Computed values

three-coordinated O vacancy next to Ti and Sc dopants in HfO$_2$ (Δμ(O) = −1 eV); VASP (PBEsol, Makov-Payne); thermodynamic trap depth for the first electron 1.17 eV; optical detrapping energy of the first captured electron 2.08 eV; effective correlation energy U_eff 0.460 eV; binding energy (BE) 1.42 eV
fourfold vacancy beside Ti in Y2O3 at Δμ(O) = −4 eV; our DFT code (r2SCAN, Freysoldt); thermodynamic trap depth for the first electron 2.24 eV; E$_{relax}$ for the first trapped electron 1.04 eV; effective correlation energy U_eff 0.590 eV; binding energy (BE) 0.302 eV